DFT results

TaTi (#164) was studied in GGA-PBEsol, where its formation energy equals 0.16 eV/atom.
Within r²SCAN, Fe₂GeNi₄Si (#123) is found to have a magnetic moment of 0.90 μB/atom.
CoGeRuSi (#99) (lattice fixed to that of RuIrGeSi) was studied in LDA (VWN), where its magnetic moment equals 0.10 μB/atom.
As measured, CuMgSb (F-43m) has a = 6.164 Å (cubic). half-Heusler CuMgSb was studied in GGA-PBEsol, where its lattice constant a equals 6.166 Å, its density equals 5.938 g/cm³, its mean distance to the nearest neighbour equals 2.670 Å, its shortest distance from Mg to its first shell of neighbours equals 2.670 Å and its longest distance from Mg to its first shell of neighbours equals 2.670 Å.
Within LDA, MnMo (#65) (-1% [100] uniaxial strain) is found to have a density of states within about 0.2 eV of the Fermi level of 1.099 states/eV per atom, a mean Fermi velocity of 4.025 10⁵ m/s, a spin polarisation near the Fermi level of 40.33 % and a largest spin moment on one atom of 1.345 μB.
Within GGA-PBE, TaCo2 (Fd-3m) is found to have a magnetic moment of 0.19 μB/atom.
Within optB88-vdW, ordered Hf₀.₅Ti₀.₅O₂ (#11) ((010) plane strained biaxially by -2.4%) is found to have a calculated smallest direct gap of 3.437 eV.
Experimentally, C (Fd-3m) has a longitudinal speed of sound of 18240 m/s (diamond), a transverse speed of sound of 12300 m/s (diamond) and a Debye temperature of 1860 K (diamond, 3-layer polytype, calorimetric, fitted where Cm = half of 3R). C (#227) was studied in GFN1-xTB (tight binding), where its longitudinal speed of sound in a polycrystal equals 18.36 km/s, its transverse speed of sound in a polycrystal equals 11.91 km/s and its elastic Debye temperature equals 2195 K.
A sheet of WMoO6 (+2.4% uniaxial strain along a shortest lattice vector) was studied in r²SCAN (remark: doubtful), where its electron affinity equals 7.14 eV.
Within PBEsol+D3, H4NF (P63mc) (remark: doubtful) is found to have a hole mass (harmonic mean over directions) of 5.658 m_e.
ordered Ge₀.₅Si₀.₅O₂ (#20) (lattice fixed to that of SnSiO₄) was studied in WC, where its calculated band gap equals 4.10 eV.
Within GGA-PBE, AgCuLa (#187) is found to have a formation energy of -0.24 eV/atom.